crystal & space group & case & theory & remark & isotropic component of the ¹⁷⁷Hf hyperfine tensor [MHz] & dipolar ¹⁷⁷Hf hyperfine coupling constant T (A∥ = a$_{iso}$ + 2T) [MHz] \\
\hline
monoclinic HfO$_{2}$ & P2$_{1}$/c & complex formed by a fluorine interstitial defect and a hydrogen interstitial defect, charge +1, spin 1/2, about C1 symmetry, nucleus: Hf with 7 O at 2.04 to 2.24 Å, 4.25 Å from the atom with the most spin & HSE06 & the isotropic part lacks core polarization & 10.9 & 2.61 \\
ordered Hf$_{0.5}$Zr$_{0.5}$O$_{2}$ & Pc & complex formed by fluorine replacing oxygen and the oxygen vacancy, polar orthorhombic phase, Hf and Zr in alternate (001) planes, charge 0, spin 1/2, on the O site with 2 Hf and 1 Zr at a mean 2.11 Å and the O site with 2 Hf and 2 Zr at a mean 2.19 Å, about C1 symmetry, nucleus: Hf with 6 O at 2.07 to 2.38 Å, 3.27 Å from the atom with the most spin & DD-PBE0 on HSE06 geometries & hardly checked against measurements for such a metal; the orbital term is left out, and may be large; the isotropic part lacks core polarization & -3.92 & 3.61 \\